Compound  System  Method  Remark  Transition level above valence band of amorphous Al2O3 (+3/+2) [eV]
O vacancy with added H near the amorphous Al<sub>2</sub>O<sub>3</sub>/amorphous SiO<sub>2</sub> interface  1.2 Å into the amorphous Al2O3 from interface 1  r2SCAN meta-GGA  one site in one model; a metastable level in HSE06; the passivant doesn't stay bonded at the defect; includes a wider rearrangement of the stack; its depth differs with its charge; the same calculation in HSE06 missed its lab check  2.97